First-principles data

r2SCAN with HSE06 band edges run on chalcopyrite magnesium germanium arsenide, chromium-for-magnesium substitution, at the chemical potential limit most favorable to the defect finished: defect formation energy at mid-gap = 0.93 eV
r2SCAN with HSE06 band edges run on triclinic magnesium pyroborate, carbon-for-oxygen substitution, Wyckoff 2i, x = 0.06, y = 0.86, z = 0.3, growth conditions giving the defect its lowest formation energy (remark: further charges may be stable) finished: defect formation energy at mid-gap = 3.35 eV